According to HSE06, Na on In's site in ZnInGaO4 (R3m) (remark: a charge may not be stable) has an emission width at 300 K (electron capture at charge -1) of 0.60 eV.
At the HSE06 level, a potassium-for-aluminum substitution in Al7 In1 N8 (Cm) (an ordered alloy, on the 2a site with 4 N neighbours at a mean 1.91 Å) (remark: a lower state may be missing) shows an emission width at 300 K (electron capture at charge -1) of 0.59 eV.
At the HSE06 level, a nickel-for-silicon substitution in 4H-SiC (on the 2b site with 4 C neighbours at a mean 1.89 Å) (remark: this method missed its lab check on levels) shows an emission width at 300 K (hole capture at charge -2) of 0.40 eV.
At the DD-RSH-CAM level, a tantalum-for-aluminum substitution in B3 AlP shows an emission width at 300 K (hole capture at charge 0) of 0.26 eV.